compound; system; theory; remark; lg(k/s⁻¹) for the reaction starting from the adsorbed state, 250 °C
amorphous HfO2 with 6.7×10¹⁴ OH/cm²; "reaction [C2H5O]* + Hf(MeCp)2Me(OMe) → Me* + [C2H5O]Hf(MeCp)2(OMe) (Hf(MeCp)2Me(OMe) = methoxo(methyl)bis(methylcyclopentadienyl)hafnium) at a full inhibitor layer of ethanol (bound by EtOH + OH* → C2H5O* + H2O; 5.9 per nm²), less one molecule per cell,, 1.19 nm² cell, gas at 10 Pa"; transition-state theory on optB88-vdW//r2SCAN+rVV10; "not checked against measurements; from a constrained structure, not a true saddle; one patch of a glass that a learned potential made; with estimated vibrations"; -17.3